First-principles data

1. monoclinic SiAs [C2/m]: optB86b-vdW energy barrier for interlayer sliding 1.80 meV Å⁻², interlayer sliding barrier (at the harder gap if there are two) 1.80 meV Å⁻²
2. MnAsS₃(1 3 0) [C2/m]: r2SCAN+rVV10 (remark: perhaps lowered by a distortion) surface energy γ 0.41 J m⁻²
3. MgHfO₃ [R3c]: HSE calculated band gap 6.99 eV
4. BaZn5 [Cmcm]: r2SCAN+rVV10 elongation ratio of the Wulff shape 1.06, ECS flatness 1.02, surface area fraction of the dominant form on the equilibrium crystal shape 30 %, average surface energy of the equilibrium crystal shape 1.04 J m⁻², E_f of a 5 nm nanoparticle -0.102 eV per atom, equilibrium crystal shape (ECS) sphericity Ψ 0.95
5. Cd2Ge2SbP3 [C2], (10-1) surface: r2SCAN+rVV10 surface energy γ 0.78 J m⁻²
6. Sr₂SiS₄ [Pnma]: r2SCAN+rVV10 formation energy from the elements -1.80 eV per atom
7. Ca₄As₂S [I4̄2d]: r2SCAN+rVV10 formation energy from the elements -1.69 eV per atom
8. Cs₁₆IF₁₅(1 1 0) [Fm3̄m]: r²SCAN (remark: perhaps lowered by a distortion) surface energy γ 0.07 J m⁻²